Q: What does PBEsol give for the (10-10) MgTe surface [P6<sub>3</sub>mc] (3.9 Å film)?
A: The electron affinity (EA) is 3.03 eV.

Task: estimate the PBE+D3 result for the (100) In<sub>2</sub>GaAs<sub>3</sub> surface [Imm2] (8.4 Å film).
Answer: electron affinity (EA) 3.90 eV

Q: What does LDA give for the (11-20) surface of InBP2 [R3m] (7.4 Å film)?
A: The electron affinity (EA) is 4.67 eV.

Task: estimate the PBEsol result for the (010) PbSnS<sub>2</sub> surface [Amm2] (8.1 Å film).
Answer: electron affinity (EA) 4.20 eV